DFT results

- amorphous Ga-Zn oxide (Ga:Zn = 5:1), Ga atom (bonded to 4 O; 3.52 Å from the defect) at an O vacancy holding one H (charge +1; as H on metal; the missing O was bonded to 3 Ga; nearest metals Ga at 1.7 Å, Ga at 1.8 Å, Ga at 2.2 Å, Ga at 3.5 Å and Ga at 3.5 Å): LAK on r2SCAN geometries (remark: such values missed their lab check; a learned potential made the glass) quadrupole coupling C_Q of ⁷¹Ga -24.6 MHz